First-principles data

| Formula | System | Functional | Remark | Result |
|---|---|---|---|---|
| Zr at the coincidence interface of Rh(111) with Ti-terminated TiN(111) | one solute atom per 1.00 nm², matched at 16:13 surface cells, rotated by 13.9°, TiN strained by -0.4% and -0.4% | RPBE | the same calculation in r2SCAN missed its lab check; an idealized interface, with no sites tried inside the TiN; the conductor would break within itself first | Rice-Wang change in the work of separation per solute atom (negative if embrittling) (solute on the Rh fracture surface) -0.16 eV |
| (101) surface of α-cristobalite SiO2 with 4.9 Q³ silanols/nm² | band of the Mo-O stretch of O bonded to Mo (one mode per cell) at the reacting site before the step O-MoOCl3* + H2O → O-MoOCl2(OH)* + HCl (earlier: MoOCl4 binds at O-H and loses Cl as HCl), simulation cell of 1.6 nm² | rev-vdW-DF2 | - | mean length of the stretching bonds 1.666 Å |